PBE0-D3(BJ)//ωB97X-D3(BJ) predicts that the gas-phase dissociative ionization e⁻ + Se(NH2)(NHtBu) → Se(NHtBu)⁺ + NH2 + 2 e⁻ (remark: not checked against measurements) has an E_th (thermochemical, 0 K) of 9.94 eV.

hybrid DFT (HSE06) gives an H-occupied O vacancy in amorphous In-W oxide with In:W = 14:1 (mean over sites) (remark: a learned potential made the glass; not checked against measurements; only 4 of 12 sites gave a value) a ΔE_r per H, empty vacancy (charge 0) + H2(g) → filled vacancy (charge +1), Fermi level at the conduction-band minimum, negative = exothermic of -0.74 eV.

ωB97M-V//ωB97X-D3(BJ) predicts that the gas-phase protolysis PtF5I + HI → PtF4I2 + HF (remark: this method missed its lab check on transition metals' reaction enthalpies; strong spin-orbit coupling is left out) has a ΔH_r(T = 298 K) of -162.9 kJ mol⁻¹, a ΔG_r at 1 bar and 100 °C of -162.9 kJ mol⁻¹, a ΔG_r at 1 bar and 200 °C of -162.3 kJ mol⁻¹, a ΔG_r at 1 bar and 300 °C of -161.6 kJ mol⁻¹ and a ΔG_r at 1 bar and 400 °C of -160.8 kJ mol⁻¹.

r2SCAN molecular dynamics predicts that the recoil ejection of WH from the surface of initially clean W(110) surface with H at a coverage of 7.1 × 10¹⁴ cm⁻² (kick along the outward normal to the group WH as a whole with ligands that it shared with its neighbours, which has 10 W-W, 2 W-H and 2 H-W bonds to the surface and whose W lies 1.07 Å below the highest atom, 0.85 nm² cell at 0 K, one trajectory after a recoil of 11.43 eV, the departing fragment being the kicked atoms with any ligands that hung on them, less any that have broken away) has a rise of the departing fragment at a time of 167.08 fs of 3.51 Å, a rise of the departing fragment at a time of 215.22 fs of 4.00 Å and a rise of the departing fragment at a time of 267.94 fs of 4.51 Å.

rev-vdW-DF2 predicts that Cu(dmap)2 adsorbed on Al-terminated θ-CuAl2(001) precovered with 5.5 C2H5 per nm² (1.83 nm² cell, dmap: 1-dimethylamino-2-propoxide) (remark: this method missed its lab check on clean surfaces; the surface itself rearranges; the layer rearranges into a higher form than its reference, and a lower one may exist; an adsorbed state may be short-lived; it may split as it lands) has a surface binding energy of the adsorbate, E_b (negative if bound) of -0.97 eV.

DFT (r2SCAN) predicts that an In atom (with a share of the trapped electrons; neighbours O at 2.15, 2.19, 2.20 and 2.57 Å; nearest metal In at 2.93 Å; 1.46 Å from the defect) at an O vacancy (charge 0; the missing O was bonded to 2 In and 1 Ga; nearest metals In at 1.5 Å, In at 2.0 Å, Ga at 2.1 Å, Ga at 3.2 Å and Zn at 3.4 Å) in amorphous 2:1:2 indium-gallium-zinc oxide (remark: not checked against measurements; a learned potential made the glass; with the core hole its sign may differ) has an In 1s binding energy shift without final-state effects, relative to the In average in the defect-free film of 0.29 eV and an In 1s binding energy shift without final-state effects, relative to the same atom in the absence of the defect of -0.03 eV.

r2SCAN on HSE06 geometries predicts that Ge on Al's site next to Mg on Al's site in wurtzite AlN (space group P63mc) (charge -1, spin 1/2, about C1 symmetry, nucleus: Al with 4 N at 1.86 to 1.91 Å, 3.15 Å from the atom with the most spin) (remark: this charge is never the stable one) has a quadrupole coupling constant C_Q(²⁷Al) of 2.34 MHz and a Voronoi spin population of the atom of 0.009 electrons.

rev-vdW-DF2 gives an ordered monolayer of the alkyne C20H38 (R-C≡CH → RCC* + ½ H2, R = octadecyl) on clean Rh(111) (5.36 molecules per nm², 1 per cell) (remark: not checked against measurements) a ΔE_rxn per molecule (vs uncoated surface + gas, negative if favourable) of -3.39 eV, a reaction energy per unit area relative to the uncoated surface and gas-phase molecules (negative = favorable) of -18.2 eV/nm² and a work function of the surface without the monolayer of 5.46 eV.

r2SCAN molecular dynamics gives the recoil ejection of N from the surface of initially clean Cu(111) surface with N at a coverage of 4.6 × 10¹⁴ cm⁻² (kick along the outward normal to the N atom, which has 4 N-Cu bonds to the surface and lies 0.03 Å below the highest atom, 0.66 nm² cell at 0 K, one trajectory after a recoil of 5.551 eV) a maximum restoring force on the N atom of 4.30 eV/Å, an outward z-displacement of N at max. force of 0.89 Å, an angle between the flight direction and the surface normal as the N comes clear of 27 degrees, an in-plane kinetic energy of N on leaving the surface of 0.12 eV, a slab KE as N clears the surface of 0.20 eV and a largest substrate-atom displacement u_max at the instant the emitted N gets clear of 0.31 Å.

G0W0@ωB97X-D3(BJ)//ωB97X-D3(BJ) predicts that gaseous AlMe2(NHtBu) (name: (tert-butylamido)dimethylaluminium) (remark: not checked against measurements) has a binding energy of the occupied level numbered 14 from the HOMO, degenerate sets counted once of 22.3 eV, a binding energy of the occupied level numbered 15 from the HOMO, degenerate sets counted once of 23.9 eV and a binding energy of the occupied level numbered 16 from the HOMO, degenerate sets counted once of 27.1 eV.

HSE06+D3(BJ) gives the Cl-decorated V_S near the interface between amorphous Al2O3 and monolayer MoS2 (1.5 Å into the monolayer MoS2 from interface 1) (remark: one site in one model; this method missed its lab check) a Fermi contact coupling of 95Mo at the atom carrying the most spin, charge state 0 of 74.8 MHz.

r2SCAN-D4//rev-vdW-DF2 predicts that solid Ta(iPr-amd)(C5Me5)(NtBu) (molecular crystal, space group P212121, 4 formula units per primitive cell) (remark: the same calculation in rev-vdW-DF2 missed its lab check on differences between like compounds) has a sublimation energy at 0 K without ZPE of 112.5 kJ mol⁻¹, a latent heat of sublimation at 298 K, estimated by subtracting 2RT from the static energy of 107.5 kJ mol⁻¹ and a D4 contribution to ΔE_sub (static) of 80.3 kJ mol⁻¹.

HSE06 ΔSCF on r2SCAN geometries predicts that an O atom (neighbours Ga at 1.91 Å (which has 4 O), Ga at 2.12 Å (4 O), In at 2.15 Å (5 O), In at 2.57 Å (6 O); 2.4 Å from the defect) at an O vacancy (charge 0; the missing O was bonded to 2 In and 2 Ga; nearest metals In at 1.9 Å, Ga at 1.9 Å, Ga at 2.4 Å, In at 2.4 Å and In at 3.6 Å) in amorphous 2:3:1 indium-gallium-zinc oxide (remark: not checked against measurements; a learned potential made the glass) has a ΔE_B(O 1s) with respect to the pristine-film O average of 0.22 eV.

hybrid DFT (HSE06) predicts that a Pt atom occupying an Al lattice site in Al3 As4 In1 (space group P-43m) (an ordered alloy) has a no-phonon line energy for electron trapping by the defect in charge state 0 of 1.19 eV, a lattice reorganization energy λ (e⁻ capture, initial q = 0) of 0.17 eV, an average vibrational quantum for electron capture by a centre of charge 0 of 25 meV, a lower-bound estimate of the Huang–Rhys parameter S for electron trapping in charge state 0 of 6.9, a classical CC-diagram barrier to nonradiative electron trapping by a defect of charge 0 of 1.48 eV and a luminescence peak if a centre of charge 0 captures an electron radiatively of 1.01 eV.

DFT (r2SCAN) gives substitutional carbon (C_O) with additional hydrogen near the a-HfO2/a-In3GaZn2O8 heterointerface (0.5 Å into the amorphous In3GaZn2O8 from interface 1) (remark: one site in one model; the defect moves or rebonds away from this site; the passivant doesn't stay bonded at the defect; not checked against measurements) a binding energy versus interstitial H 6.3 Å into amorphous In3GaZn2O8, positive if bound, p-type limit with E_F at the a-In3GaZn2O8 VBM of -0.51 eV, a H dissociation energy to interstitial H 6.3 Å into a-In3GaZn2O8, E_F at mid-gap of a-In3GaZn2O8 of -0.51 eV and a binding energy (positive if bound) relative to interstitial H 6.3 Å into the amorphous In3GaZn2O8, Fermi level at the CBM of amorphous In3GaZn2O8 of -0.51 eV.

r2SCAN+rVV10 predicts that the etch step (*Si)3SiCl + HF(g) → (*Si)2SiClF + *SiH (HF breaking the Si-Si back bond) on H-covered Si(111) with one adatom bound to each topmost Si (1.15 nm² cell) (remark: not checked against measurements; other bonds change too) has a product energy minus the sum of the isolated reactant energies of -0.27 eV.